First-principles data

Sc2O2Te [I4/mmm] | rSCAN | mean electron mass 1.46 m_e
orthorhombic SnHfPb2O6 [Pmm2], uniaxial [100] strain of +0.8% | PBEsol | mean electron mass 0.33 m_e
Sn2AsPCl2, two-dimensional crystal | PBEsol | mean electron mass 0.11 m_e
cadmium(II) iodide, two-dimensional crystal | r2SCAN | mean electron mass 0.48 m_e
MoWS4, two-dimensional crystal, in-plane uniaxial ε = -2%, ⊥ shortest lattice translation | GFN1-xTB (tight binding) | mean electron mass 0.53 m_e
cubic BST50 [Fm-3m] | PBEsol | mean electron mass 0.55 m_e
trigonal GeIn3SbS7 [P3m1] | vdW-DF-cx | mean electron mass 0.40 m_e
trigonal ZnCdSSe [P3m1], cell parameters taken from HgZnSSe | PBEsol | mean electron mass 0.10 m_e
trigonal SnHfS4 [P-3m1] | PBEsol | mean electron mass 0.42 m_e
trigonal Al3In5N8 [P3m1], cell parameters taken from Ga5Al3N8 | r2SCAN | mean electron mass 0.22 m_e
MgCd2Zn3Se6 [P31m] | PBEsol | mean electron mass 0.10 m_e
Li2TaNbS6 [R3], -2% biaxial strain in the (0001) plane | PBE | mean electron mass 0.61 m_e